Simulation summary

[LAK with a full core hole on r2SCAN geometries] amorphous indium-gallium oxide (1:2 In:Ga), O atom (neighbours Ga at 1.83 Å (which has 5 O), Ga at 1.90 Å (5 O), In at 2.23 Å (6 O)), undefected host, quenched structure no. 8, broadening width 1 eV, energies corrected to reproduce the experimental peak in ZnO (remark: not checked against measurements; a learned potential made the glass): O K-edge XAS peak cross-section (1st of 3 peaks) = 0.83 Mb, O K-edge XAS intensity at the top of peak 2 of 3 (as a cross section) = 1.03 Mb, absolute height of the 3rd of 3 oxygen K-edge absorption peaks = 0.91 Mb
[r2SCAN+rVV10] bilayer of GaSe-type GaInTe2 (Te-Ga-In-Te from the bottom) with its upper layer shifted 7/12 of the cell's long diagonal from AbbA AbbA stacking, sites lettered from the bottom, anions in capitals, AbbA BccB is at 1/3 (remark: not checked against measurements): ΔE vs. AbbA BccB stacking = 14.05 meV per unit cell, interlayer spacing d (between the facing atomic planes) = 3.557 Å, electrostatic potential of the top vacuum region relative to the bottom one = -215.0 mV
[hybrid DFT (HSE06)] Ga-on-As substitution close to the HfO2/GaAs(110) heterointerface, interface 1, upper (110) surface of GaAs adjoining HfO2: site 5.2 Å within GaAs, bonded to 4 Ga (remark: one site in one model; its depth differs with its charge; this method missed its lab check): effective correlation energy U for defect charge q = +1 = 0.15 eV
[r2SCAN+rVV10] α-cristobalite SiO2(101) with 4.9 single silanols per nm², band of the Si-O stretch of O bonded to Al and Si (mixed with the bend of OH bonded to Al and Si; one mode per cell) at the reacting site after the step O-SiMe3* + AlMe2(OiPr) → O-AlMe(OiPr)* + SiMe4 (earlier: SiMe3(NMe2) binds at O-H and loses NMe2 as HNMe2), 1.6 nm² cell (remark: not checked against measurements; the product may have lower forms): IR band intensity per simulation cell (electric field along the surface normal) = 47 km/mol
[PBEsol on HSE06 geometries] amorphous SiO2 on amorphous InGaZnO4, O vacancy with added N (charge -1; at the interface; nearest its centre are N at 0.0 Å, Si at 1.7 Å and Ga at 1.9 Å) in a stack (remark: atoms' shifts narrowly missed their lab check; one small model of the interface; includes a wider rearrangement of the stack): defect-induced O 1s core-level binding energy shift (initial-state approximation, single atom at 2.8 Å from the defect centre, highest-valued of 3 groups there) = 0.12 eV, initial-state O 1s BE shift due to the defect for the atom with the lower of 2 distinct values 3.0 Å from its center = -0.20 eV, change in O 1s binding energy on introducing the defect (initial-state model, single atom, higher in value of 2 kinds of site 3.0 Å from the defect centre) = 0.00 eV, initial-state O 1s XPS shift produced by the defect at a single atomic site 3.2 Å from its center = -0.04 eV, initial-state O 1s XPS shift produced by the defect at a single atomic site 3.3 Å from its center = -0.53 eV, initial-state O 1s XPS shift produced by the defect at a single atomic site 3.4 Å from its center = -0.57 eV
[hybrid DFT (HSE06)] HfZrO4 (space group Pc), Ga on Hf's site next to a vacancy of O, polar orthorhombic phase, Hf and Zr in alternate (001) planes, charge -2, spin 1/2, on the O site with 2 Hf and 1 Zr at a mean 2.11 Å, about C1 symmetry, nucleus: O with 1 Hf at 2.02 Å, 1 Ga at 2.04 Å and 1 Zr at 2.15 Å, 4.19 Å from the atom with the most spin: local p-channel spin population (PAW-sphere projection) = 0.006 electrons
[RPBE//rev-vdW-DF2] *Mo(NH3)P(PF3)2 → *Mo(NH3)P(PF3) + *PF3 on β-Mo2N(001) (Mo/N-terminated) (remark: only an estimate, as no saddle converged): activation energy from the adsorbed reactant = 1.33 eV
[DFT (r2SCAN)] vacant oxygen site near the boundary between amorphous SiO2 and the (-201) face of β-phase Ga2O3, 1.0 Å into the β-Ga2O3 from interface 1, total charge +2, reaction: H in the O vacancy + H on a nearby anion → the vacancy + H2 (remark: one path at one site in one model; not checked against measurements): energy barrier from the initial state to the transition state = 2.32 eV, back-reaction barrier, E_b,rev = 0.06 eV, energy of reaction (final minus initial state) = 2.26 eV